r²SCAN+U gives CoNi₂O₈V₂ [Cmce] an effective density of valence states at 300 K of 1.9e+20 per cm³, a distance to the next valence band of its spin of 0.04 eV and a distance to the valence top of the other spin of 0.04 eV.

r²SCAN+rVV10 gives C₈H₁₀Cu₂F₄N₄O₂ [P2₁/c] a gap slope with pressure of -54.0 meV/GPa, a calculated gap slope with log volume of 1.64 eV, a calculated least direct gap slope with log volume of 1.63 eV, a log moment slope with log volume of 0.02 and a hydrostatic bulk modulus of 30.4 GPa.

hybrid DFT (HSE06) predicts that K2MnU3O12 [R-3m] has a sizes of the largest moments within atomic spheres (Mn) of 2.60 μB.

DFT (r2SCAN) gives CuPbY [P6₃mc] a colour CIELAB (L*) of 80, a colour CIELAB (a*) of 0.00, a colour CIELAB (b*) of 7 and a colour CIELAB (C*) of 7.